* Ba3AlSb3 (Cmce): r2SCAN+rVV10 volume 38.5 Å³/atom
* monoclinic Mg3 Nb2 O8 (P2/c): PBE0, of the electrons alone, at long wavelengths birefringence 0.232, refractive index 1.918
* rhombohedral Hf1 Nb4 Ti2 (R$\bar{3}$m): r²SCAN volume 18.4 Å³/atom
* tetragonal ordered Cd$_{0.5}$Zn$_{0.5}$S (P$\bar{4}$m2): HSE06 lattice thermal conductivity in its best direction at 300 K by the Boltzmann equation in HSE06 16.03 W/(m K), rise in the lattice thermal conductivity in HSE06 at 300 K with one isotope of each element 6.4 %
* tetragonal As2 Ge3 Zn1 (I$\bar{4}$m2), (105) surface plane: r²SCAN surface energy 0.84 J/m2
* hexagonal Ge1 Mn2 (P6$_{3}$/mmc): r²SCAN magnetic moment 0.00 μB/atom
* triclinic Bi3 Ca5 O28 Ta5 Ti3 (P1): HSE06 calculated band gap 3.33 eV
* ZnNiO2 (P4/mmm), temperature: 300, grain: 20: r2SCAN+U share of the heat-carrying phonons' scattering that is by four-phonon collisions at 300 K by the Boltzmann equation in r2SCAN+U 12.0 %, free path beyond which half of the heat is carried at 300 K by the Boltzmann equation in r2SCAN+U 215.7 nm
* trigonal ordered WSe$_{1.5}$S$_{0.5}$ (P3m1): r2SCAN+rVV10 bulk modulus 55 GPa
* orthorhombic Ba1 Hf2 Pb1 S4 Se2 (Pmn2$_{1}$): HSEsol electronic permittivity 8.95, lowest optical vibration at Γ 40 cm⁻¹, highest vibration at Γ, with the longitudinal shift 405 cm⁻¹
* trigonal S7 V4 (P$\bar{3}$): r²SCAN (remark: the magnetic order is undecided) largest atomic moment 1.81 μB, magnetisation 0.36 T, lead of parallel spins over the best other order 3 meV per magnetic atom
* monoclinic Ac$_{2}$O$_{3}$ (actinium oxide) (C2/m): GGA-PBEsol bulk modulus 101 GPa
* HoV6Sn6 (P6/mmm), (20-21) surface: r²SCAN surface energy 1.63 J/m2
* rhombohedral ordered LiTa$_{0.125}$Nb$_{0.875}$O$_{3}$ (R3): r2SCAN with independent particles and HSE06's gap, where absorption reaches 1 per μm (remark: by direct transitions alone, 0.06 eV above the indirect gap) photon energy at which absorption reaches 1 per μm 5.20 eV
* rhombohedral K1 Lu1 Pt2 (R$\bar{3}$m): r2SCAN+rVV10 magnetic moment 0.00 μB/atom
* cubic Al1 B1 Y3 (Pm$\bar{3}$m), (100) surface plane: r²SCAN surface energy 0.96 J/m2
* tetragonal Pd4 Se1 W5 (P4/mmm): r²SCAN bulk modulus 232 GPa
* Sb2Te (P-3m1): r2SCAN+rVV10 bulk modulus 59 GPa
* Ba4Pt11In (R3m), (01-12) surface: r²SCAN surface energy 1.03 J/m2
* orthorhombic Pd1 Sc1 Zn1 (Cmcm): r²SCAN density 7.03 g/cm³, energy above competing phases -42 meV/atom, cohesive energy 3.94 eV/atom, states at Fermi level 0.53 per eV per atom
* rhombohedral Dy6 H8 S5 (R$\bar{3}$m): r2SCAN+rVV10 with independent particles and HSE06's gap, at long wavelengths long-wave birefringence by independent particles 0.114, long-wave refractive index by independent particles 2.61
* TaW2B (Cmcm): r²SCAN magnetic moment 0.00 μB/atom
* tetragonal N5 Y4 Zr1 (I4/m): r2SCAN+rVV10, from the optical spectrum plasma energy of the free electrons 4.06 eV
* rhombohedral Ga3 O12 Rh5 (R3), temperature: 300: Boltzmann equation in PBEsol mean lattice thermal conductivity at 300 K by the Boltzmann equation in PBEsol 24.47 W/(m K), lattice thermal conductivity in its worst direction at 300 K by the Boltzmann equation in PBEsol 24.43 W/(m K), ratio of the best direction's lattice thermal conductivity to the worst's at 300 K by the Boltzmann equation in PBEsol 1.00, mean width of the phonons, as a share of their frequency, at 300 K by the Boltzmann equation in PBEsol 0.83 %, share of the lattice thermal conductivity that is tunnelling between modes at 300 K by the Boltzmann equation in PBEsol 1.33 %